Simulation summary

r2SCAN+rVV10 predicts that SiH3(NiPr2) adsorbed on bare AlN(10-10) (coverage 1.08 per nm², intact) (remark: at best metastable, as a reacted form is lower in r2SCAN+rVV10) has a deformation energy of the surface of 0.30 eV, a deformation energy of the adsorbate of 0.65 eV, an interaction energy of the deformed adsorbate and surface of -2.57 eV and a nonlocal dispersion term of the adsorption energy of -0.66 eV.
r2SCAN+rVV10 gives Ni(EtCp)2 adsorbed on α-cristobalite SiO2(101) with 4.9 single silanols per nm² (intact molecule, surface coverage 0.61 nm^-2) a deformation energy of the surface of 0.14 eV, a deformation energy of the adsorbate of 0.02 eV, an interaction energy of the deformed adsorbate and surface of -1.07 eV and a nonlocal dispersion term of the adsorption energy of -0.50 eV.
r2SCAN+rVV10 predicts that adsorbed CF3COOH on clean CoSi2(111) with a Si–Co–Si triple layer as the outermost layer (intact molecule, surface coverage 0.91 nm^-2) (remark: distant slab atoms move, so it may depend on the cell's size; at best metastable, as a reacted form is lower in r2SCAN+rVV10) has a deformation energy of the surface of 0.92 eV, a deformation energy of the adsorbate of 3.67 eV, an interaction energy of the deformed adsorbate and surface of -5.79 eV and a nonlocal dispersion term of the adsorption energy of -0.40 eV.
r2SCAN+rVV10 predicts that H2 adsorbed at the bare (110) facet of InP (intact molecule, surface coverage 0.68 nm^-2) has a deformation energy of the surface of 0.00 eV, a deformation energy of the adsorbate of 0.00 eV, an interaction energy of the deformed adsorbate and surface of -0.10 eV, a nonlocal dispersion term of the adsorption energy of -0.04 eV, a zero-point energy change on adsorption of 0.05 eV and a highest harmonic wavenumber of the adsorbate of 4320 cm-1.
r2SCAN+rVV10 predicts that NH2/Rh(111), clean surface (intact molecule, surface coverage 1.01 nm^-2) has a deformation energy of the surface of 0.15 eV, a deformation energy of the adsorbate of 0.03 eV, an interaction energy of the deformed adsorbate and surface of -3.21 eV, a nonlocal dispersion term of the adsorption energy of -0.18 eV, a zero-point energy change on adsorption of 0.20 eV and a highest harmonic wavenumber of the adsorbate of 3517 cm-1.
r2SCAN+rVV10 gives HCOOH adsorbed on the clean β-Mo2N(001) surface (intact molecule, surface coverage 0.69 nm^-2) (remark: the surface is metastable, as it has a lower form) a deformation energy of the surface of 0.32 eV, a deformation energy of the adsorbate of 3.34 eV, an interaction energy of the deformed adsorbate and surface of -5.62 eV, a nonlocal dispersion term of the adsorption energy of -0.35 eV, a zero-point energy change on adsorption of 0.02 eV and a highest harmonic wavenumber of the adsorbate of 3661 cm-1.
r2SCAN+rVV10 gives BuOH adsorbed on β-Si3N4(0001) with 6.0 F and 6.0 NH per nm² (intact molecule, surface coverage 0.67 nm^-2) a deformation energy of the surface of 0.06 eV, a deformation energy of the adsorbate of 0.01 eV, an interaction energy of the deformed adsorbate and surface of -0.73 eV and a nonlocal dispersion term of the adsorption energy of -0.29 eV.
r2SCAN+rVV10 predicts that SiCl4/a-HfO2 (6.7 F nm⁻²) (intact molecule, surface coverage 0.84 nm^-2) (remark: one small patch, and a learned potential made the glass; the surface is metastable, as it has a lower form; at best metastable, as a reacted form is lower in r2SCAN+rVV10) has a deformation energy of the surface of 0.05 eV, a deformation energy of the adsorbate of 0.03 eV, an interaction energy of the deformed adsorbate and surface of -0.84 eV, a nonlocal dispersion term of the adsorption energy of -0.43 eV, a zero-point energy change on adsorption of 0.02 eV and a highest harmonic wavenumber of the adsorbate of 641 cm-1.